First-principles data

| Compound | System | Method | Remark | Result |
|---|---|---|---|---|
| amorphous indium zinc oxide with an atomic In:Zn ratio of 5:1 | O atom (neighbours In at 2.04 Å (which has 5 O), In at 2.12 Å (5 O), In at 2.27 Å (6 O), Zn at 2.35 Å (5 O); 2.58 Å from the defect) at an O vacancy (charge +2; the missing O was bonded to 3 In and 1 Zn; nearest metals Zn at 2.1 Å, In at 2.4 Å, In at 2.5 Å, In at 2.6 Å and In at 3.1 Å), spectral broadening 1 eV, measured ZnO peak used as the energy calibration standard | LAK with a full core hole on r²SCAN geometries | such values missed their lab check; a learned potential made the glass | onset of the O K-edge absorption (where the cross-section reaches 0.25 Mb) 531.01 eV; centroid of the O K-edge absorption (over 528 to 548 eV) 538.05 eV; peak energy of the O K-edge absorption (1st of 3 peaks) 533.5 eV; peak energy of the O K-edge absorption (2nd of 3 peaks) 537.6 eV; peak energy of the O K-edge absorption (3rd of 3 peaks) 541.3 eV |
| a-In–Ga–Zn–O with cation ratio In:Ga:Zn = 3:2:1 | O atom (neighbours Ga at 1.92 Å (which has 5 O), In at 2.09 Å (5 O), In at 2.16 Å (6 O), In at 2.47 Å (5 O); 3.69 Å from the defect) at an O vacancy (charge +2; the missing O was bonded to 2 In and 2 Ga; nearest metals In at 2.2 Å, Ga at 2.2 Å, Ga at 2.3 Å, In at 2.4 Å and In at 3.0 Å), spectral broadening 1 eV, measured ZnO peak used as the energy calibration standard | r²SCAN with half a core hole | such values missed their lab check; a learned potential made the glass; includes a lasting rearrangement of the glass | onset of the O K-edge absorption (where the cross-section reaches 0.25 Mb) 531.68 eV; centroid of the O K-edge absorption (over 528 to 548 eV) 538.99 eV; peak energy of the O K-edge absorption (1st of 3 peaks) 532.9 eV; peak energy of the O K-edge absorption (2nd of 3 peaks) 537.8 eV; peak energy of the O K-edge absorption (3rd of 3 peaks) 546.1 eV |
| amorphous In-Ga oxide (In:Ga = 1:2) | O atom (neighbours Ga at 1.79 Å (which has 4 O), Ga at 1.83 Å (4 O), In at 2.08 Å (5 O)), defect-free, quenched sample 7, 1 eV broadening, energy scale calibrated to ZnO's measured peak | r²SCAN with a full core hole | such values missed their lab check; a learned potential made the glass | onset of the O K-edge absorption (where the cross-section reaches 0.25 Mb) 532.97 eV; centroid of the O K-edge absorption (over 528 to 548 eV) 539.03 eV; peak energy of the O K-edge absorption (1st of 3 peaks) 535.1 eV; peak energy of the O K-edge absorption (2nd of 3 peaks) 537.4 eV; peak energy of the O K-edge absorption (3rd of 3 peaks) 545.1 eV |
| amorphous Ga-Zn oxide (Ga:Zn = 5:1) | O atom (neighbours Ga at 1.80 Å (which has 4 O), Ga at 1.84 Å (3 O); 2.34 Å from the defect) at an O vacancy (charge 0; the missing O was bonded to 3 Ga; nearest metals Ga at 1.2 Å, Ga at 1.7 Å, Ga at 2.6 Å, Ga at 3.1 Å and Ga at 3.1 Å), 1 eV broadening, energy scale calibrated to ZnO's measured peak | r²SCAN with a full core hole | such values missed their lab check; a learned potential made the glass; includes a lasting rearrangement of the glass | onset of the O K-edge absorption (where the cross-section reaches 0.25 Mb) 531.49 eV; centroid of the O K-edge absorption (over 528 to 548 eV) 538.45 eV; peak energy of the O K-edge absorption (1st of 4 peaks) 532.7 eV; peak energy of the O K-edge absorption (2nd of 4 peaks) 537.3 eV; peak energy of the O K-edge absorption (3rd of 4 peaks) 542.7 eV; peak energy of the O K-edge absorption (4th of 4 peaks) 547.2 eV |
| a-In–Ga–Zn–O with cation ratio In:Ga:Zn = 2:3:1 | O atom (neighbours Ga at 1.83 Å (which has 5 O), Ga at 1.96 Å (5 O), In at 2.26 Å (5 O)), no defects, quench no. 1, restructured to lower energy, spectral broadening 1 eV, energy calibration based on the experimental peak position of ZnO | r²SCAN with a full core hole | such values missed their lab check; a learned potential made the glass | onset of the O K-edge absorption (where the cross-section reaches 0.25 Mb) 531.71 eV; centroid of the O K-edge absorption (over 528 to 548 eV) 538.37 eV; peak energy of the O K-edge absorption (1st of 2 peaks) 534.1 eV; peak energy of the O K-edge absorption (2nd of 2 peaks) 538.8 eV |
| amorphous In-Ga-Zn oxide (In:Ga:Zn = 1:2:1) | O atom (neighbours Ga at 1.81 Å (which has 4 O), Zn at 2.04 Å (5 O), In at 2.11 Å (6 O)), defect-free, quenched sample 7, 1 eV broadening, energy scale calibrated to ZnO's measured peak | LAK with a full core hole on r²SCAN geometries | such values missed their lab check; a learned potential made the glass | onset of the O K-edge absorption (where the cross-section reaches 0.25 Mb) 531.65 eV; centroid of the O K-edge absorption (over 528 to 548 eV) 538.09 eV; peak energy of the O K-edge absorption (1st of 4 peaks) 533.9 eV; peak energy of the O K-edge absorption (2nd of 4 peaks) 536.1 eV; peak energy of the O K-edge absorption (3rd of 4 peaks) 538.4 eV; peak energy of the O K-edge absorption (4th of 4 peaks) 540.8 eV |
| a-In–Ga–Zn–O with cation ratio In:Ga:Zn = 5:1:3 | O atom (neighbours Zn at 2.01 Å (which has 5 O), In at 2.10 Å (6 O), In at 2.10 Å (5 O), In at 2.27 Å (6 O)), pristine structure from quench run 6, 1 eV line broadening, absolute energy scale set by the measured peak of ZnO | r²SCAN with half a core hole | such values missed their lab check; a learned potential made the glass | onset of the O K-edge absorption (where the cross-section reaches 0.25 Mb) 531.25 eV; centroid of the O K-edge absorption (over 528 to 548 eV) 538.97 eV; peak energy of the O K-edge absorption (1st of 4 peaks) 533.1 eV; peak energy of the O K-edge absorption (2nd of 4 peaks) 537.3 eV; peak energy of the O K-edge absorption (3rd of 4 peaks) 540.7 eV; peak energy of the O K-edge absorption (4th of 4 peaks) 543.4 eV |
| amorphous gallium zinc oxide with an atomic Ga:Zn ratio of 1:5 | O atom (neighbours Ga at 1.82 Å (which has 4 O), Zn at 1.93 Å (4 O), Zn at 1.96 Å (3 O); 2.5 Å from the defect) at an O vacancy (charge 0; the missing O was bonded to 1 Ga and 3 Zn; nearest metals Zn at 1.5 Å, Zn at 1.6 Å, Zn at 1.6 Å, Ga at 2.6 Å and Zn at 3.2 Å), spectral broadening 1 eV, measured ZnO peak used as the energy calibration standard | r²SCAN with half a core hole | such values missed their lab check; a learned potential made the glass | onset of the O K-edge absorption (where the cross-section reaches 0.25 Mb) 531.28 eV; centroid of the O K-edge absorption (over 528 to 548 eV) 538.92 eV; peak energy of the O K-edge absorption (1st of 2 peaks) 537.4 eV; peak energy of the O K-edge absorption (2nd of 2 peaks) 541.8 eV |
| a-In–Ga–Zn–O with cation ratio In:Ga:Zn = 1:3:6 | O atom (neighbours Ga at 1.82 Å (which has 4 O), Zn at 1.93 Å (4 O), Zn at 1.93 Å (5 O)), pristine structure from quench run 6, 1 eV line broadening, absolute energy scale set by the measured peak of ZnO | LAK with a full core hole on r²SCAN geometries | such values missed their lab check; a learned potential made the glass | onset of the O K-edge absorption (where the cross-section reaches 0.25 Mb) 532.09 eV; centroid of the O K-edge absorption (over 528 to 548 eV) 538.79 eV; peak energy of the O K-edge absorption (1st of 3 peaks) 534.4 eV; peak energy of the O K-edge absorption (2nd of 3 peaks) 537.9 eV; peak energy of the O K-edge absorption (3rd of 3 peaks) 543.8 eV |
| amorphous In-Ga-Zn oxide (In:Ga:Zn = 2:1:3) | O atom (neighbours Zn at 1.91 Å (which has 4 O), Zn at 1.91 Å (4 O), Zn at 1.96 Å (4 O), Zn at 2.30 Å (5 O); 2.58 Å from the defect) at an O vacancy (charge +2; the missing O was bonded to 1 In and 2 Zn; nearest metals Zn at 2.2 Å, Zn at 2.3 Å, In at 2.4 Å, Zn at 3.1 Å and In at 3.1 Å), 1 eV broadening, energy scale calibrated to ZnO's measured peak | LAK with a full core hole on r²SCAN geometries | such values missed their lab check; a learned potential made the glass | onset of the O K-edge absorption (where the cross-section reaches 0.25 Mb) 530.89 eV; centroid of the O K-edge absorption (over 528 to 548 eV) 538.69 eV; peak energy of the O K-edge absorption (1st of 3 peaks) 534.7 eV; peak energy of the O K-edge absorption (2nd of 3 peaks) 537.4 eV; peak energy of the O K-edge absorption (3rd of 3 peaks) 542.3 eV |
| amorphous indium zinc oxide with an atomic In:Zn ratio of 1:3 | O atom (neighbours Zn at 1.94 Å (which has 4 O), Zn at 1.95 Å (5 O), Zn at 1.96 Å (4 O), Zn at 2.04 Å (4 O)), pristine structure from quench run 7, 1 eV line broadening, absolute energy scale set by the measured peak of ZnO | LAK with a full core hole on r²SCAN geometries | such values missed their lab check; a learned potential made the glass | onset of the O K-edge absorption (where the cross-section reaches 0.25 Mb) 531.99 eV; centroid of the O K-edge absorption (over 528 to 548 eV) 538.82 eV; peak energy of the O K-edge absorption (1st of 4 peaks) 534.2 eV; peak energy of the O K-edge absorption (2nd of 4 peaks) 538.2 eV; peak energy of the O K-edge absorption (3rd of 4 peaks) 541.2 eV; peak energy of the O K-edge absorption (4th of 4 peaks) 543.9 eV |
| amorphous gallium zinc oxide with an atomic Ga:Zn ratio of 2:1 | O atom (neighbours Ga at 1.81 Å (which has 4 O), Ga at 1.85 Å (4 O), Zn at 1.93 Å (4 O)), pristine structure from quench run 1, 1 eV line broadening, absolute energy scale set by the measured peak of ZnO | LAK with a full core hole on r²SCAN geometries | such values missed their lab check; a learned potential made the glass | onset of the O K-edge absorption (where the cross-section reaches 0.25 Mb) 533.14 eV; centroid of the O K-edge absorption (over 528 to 548 eV) 538.95 eV; peak energy of the O K-edge absorption (1st of 3 peaks) 536.6 eV; peak energy of the O K-edge absorption (2nd of 3 peaks) 541.9 eV; peak energy of the O K-edge absorption (3rd of 3 peaks) 546.0 eV |